DFT results

Crystal & Case & Method & Remark & Result \\
\hline
diamond (C) & vanadium substitutional, ground-state structure at each charge state q & DFT-HSE06 & - & lowest eigenvalue of the elastic dipole tensor in charge state +1, with the Fermi level at the VBM (positive for lattice expansion) 8.7 eV; intermediate principal double-force moment of the defect (elastic dipole, positive = expansive), charge +1, Fermi level at the top of the valence band 37.2 eV; most positive principal value of the elastic dipole tensor for charge state +1, Fermi level pinned at the VBM (positive for an expansive defect) 37.2 eV \\
MnP-type NiSi & interstitial O, lowest-energy structure on the migration pathway & DFT-r2SCAN & a rival form or path lies close; not checked against measurements & minimum principal component of the elastic dipole tensor (positive = expansive) 11.7 eV; P_2, elastic dipole tensor eigenvalue with P_1 ≤ P_2 ≤ P_3 (positive for expansion) 14.5 eV; P_1 (elastic dipole principal values ordered P_1 ≥ P_2 ≥ P_3, positive for dilatation of the crystal) 15.1 eV \\